palladium disulfide (space group Pnnm) by DFT (PBEsol) => density of states within about 0.2 eV of the Fermi level 0.548 states/eV per atom
Sc3Pt4Zn2 (space group C2/m) by HISS+SOC => density of states within about 0.2 eV of the Fermi level 0.313 states/eV per atom
ordered Zr0.5Hf0.5Ga2 (space group P6/mmm) by r2SCAN-L => density of states within about 0.2 eV of the Fermi level 0.181 states/eV per atom
Co5PtCu (space group I4mm), applied [110]–[001] shear of +2.25% by DFT (PBEsol) => density of states within about 0.2 eV of the Fermi level 1.023 states/eV per atom, spin polarisation near the Fermi level -65.66 %, largest spin moment on one atom 1.724 μB, energy relative to the unstrained cell 2.775 meV/atom, shear stress 3.492 GPa
PbHgZnTe3 (space group I4mm), P = 1 GPa by DFT (PBEsol) => density of states within about 0.2 eV of the Fermi level 0.454 states/eV per atom
platinum carbide (space group R-3m), using the PtB cell parameters by r2SCAN+rVV10 => density of states within about 0.2 eV of the Fermi level 0.367 states/eV per atom, mean Fermi velocity 5.669 10⁵ m/s
TiPt5P (space group P4/mmm), +1% (001) biaxial strain by DFT-LDA => density of states within about 0.2 eV of the Fermi level 0.644 states/eV per atom
Ni3CuIn2 (space group P3m1), using the Au3CuIn2 cell parameters by BEEF-vdW (remark: doubtful: a control may not isolate what it is meant to, or may not be quite as described) => density of states within about 0.2 eV of the Fermi level 1.130 states/eV per atom, spin polarisation near the Fermi level -17.74 %, largest spin moment on one atom 0.122 μB
211 MAX phase Ta2AlC by DFT (PBEsol) => density of states within about 0.2 eV of the Fermi level 0.335 states/eV per atom
IrPt4Al5 (space group P4/mmm), on the lattice of IrCo4Al5 by HSE06 hybrid DFT => density of states within about 0.2 eV of the Fermi level 0.214 states/eV per atom
Zn2Ge (space group Fm-3m) by rSCAN => density of states within about 0.2 eV of the Fermi level 0.178 states/eV per atom, mean Fermi velocity 10.47 10⁵ m/s
Nb3W4Mo (space group P4/mmm) by DFT (PBEsol) => density of states within about 0.2 eV of the Fermi level 0.486 states/eV per atom, shear modulus (Hill average) 111.8 GPa, Young's modulus (Hill average) 293.9 GPa, elastic constant C11 452.6 GPa, elastic constant C12 173.4 GPa, elastic constant C13 170.6 GPa
Gd2Rh3Al (space group R-3m) by DFT (PBEsol) => density of states within about 0.2 eV of the Fermi level 0.458 states/eV per atom, spin polarisation near the Fermi level -0.89 %, shear modulus (Hill average) 50.88 GPa, Young's modulus (Hill average) 136.1 GPa, elastic constant C11 235.4 GPa, elastic constant C12 70.46 GPa
Hf4AgIn3 (space group I4/mmm), +2% biaxial strain in the (100) plane by r2SCAN meta-GGA => density of states within about 0.2 eV of the Fermi level 0.709 states/eV per atom, energy relative to the unstrained cell 7.658 meV/atom, mean in-plane stress, positive in tension 2.743 GPa
Ag2TlFeS4 (space group I-4), using the Ag2TlInS4 cell parameters by DFT (PBEsol) => density of states within about 0.2 eV of the Fermi level 0.492 states/eV per atom, spin polarisation near the Fermi level 17.16 %, largest spin moment on one atom 3.147 μB
LuGaSn2 (space group P4/nmm) by DFT (PBEsol) => density of states within about 0.2 eV of the Fermi level 0.414 states/eV per atom, shear modulus (Hill average) 24.48 GPa, Young's modulus (Hill average) 65.56 GPa, elastic constant C11 90.38 GPa, elastic constant C12 63.78 GPa, elastic constant C13 48.85 GPa
Fe4Co4N (space group I4/mmm), +1.2% shear strain between [110] and [001] by r2SCAN meta-GGA => density of states within about 0.2 eV of the Fermi level 0.479 states/eV per atom, spin polarisation near the Fermi level -38.87 %, largest spin moment on one atom 2.845 μB
Sc4IrCoPt2 (space group R-3m), on the lattice of Sc4IrCoNi2 by DFT (PBEsol) => density of states within about 0.2 eV of the Fermi level 0.627 states/eV per atom, spin polarisation near the Fermi level -6.28 %, largest spin moment on one atom 0.483 μB
TaPtSe4 (space group P2/m) by DFT-LDA => density of states within about 0.2 eV of the Fermi level 0.541 states/eV per atom
Ca2Fe2N3 (space group C2/m), uniaxial strain ∥ [010]: -0.8% by DFT (PBEsol) => density of states within about 0.2 eV of the Fermi level 0.602 states/eV per atom, energy relative to the unstrained cell 0.350 meV/atom, uniaxial stress, positive in tension -1.107 GPa
Sr2RuS4 (space group I4/mmm) by DFT-LDA => density of states within about 0.2 eV of the Fermi level 0.705 states/eV per atom
Nb2WCo4Ni (space group Pmmm) by r2SCAN meta-GGA => density of states within about 0.2 eV of the Fermi level 0.831 states/eV per atom
Zr4O2SbS (space group P-6m2), applied [0001]–[1-100] shear of +0.75% by WC => density of states within about 0.2 eV of the Fermi level 0.515 states/eV per atom
AlTi2C (space group Cmmm) by r2SCAN meta-GGA => density of states within about 0.2 eV of the Fermi level 0.715 states/eV per atom, mean Fermi velocity 2.836 10⁵ m/s
Cr5Fe (space group Cmmm) by r2SCAN meta-GGA (remark: doubtful: two programs disagree under PBEsol) => density of states within about 0.2 eV of the Fermi level 0.200 states/eV per atom, largest spin moment on one atom 2.515 μB
NaCl-type indium(III) phosphide, uniaxial strain ∥ [110]: +0.8% by PBEsol+SOC => density of states within about 0.2 eV of the Fermi level 0.545 states/eV per atom, mean Fermi velocity 7.333 10⁵ m/s
RuGe (space group P6/mmm), on the lattice of FeGe by r2SCAN meta-GGA => density of states within about 0.2 eV of the Fermi level 0.608 states/eV per atom, spin polarisation near the Fermi level -23.08 %, shear modulus (Hill average) 74.04 GPa, Young's modulus (Hill average) 205.3 GPa, elastic constant C11 481.4 GPa, elastic constant C12 378.8 GPa
Hf2TiSe3Te3 (space group P3m1) by r2SCAN+rVV10 => density of states within about 0.2 eV of the Fermi level 0.223 states/eV per atom
Mn6ZnSn (space group Pm), P = 2 GPa by DFT (PBEsol) => density of states within about 0.2 eV of the Fermi level 1.110 states/eV per atom, spin polarisation near the Fermi level -11.00 %, largest spin moment on one atom 2.240 μB
CaCuO2 (space group Cmmm), -3% (010) biaxial strain by r2SCAN+D3(BJ) => density of states within about 0.2 eV of the Fermi level 0.269 states/eV per atom, energy relative to the unstrained cell 20.50 meV/atom, mean in-plane stress, positive in tension -9.986 GPa
Pt2Cu3Au3 (space group Pm), Pm order with 33% unlike pairs by DFT-LDA => density of states within about 0.2 eV of the Fermi level 0.383 states/eV per atom
Fe6GaGe (space group P-6m2) by WC => density of states within about 0.2 eV of the Fermi level 0.567 states/eV per atom, spin polarisation near the Fermi level -26.65 %, largest spin moment on one atom 2.225 μB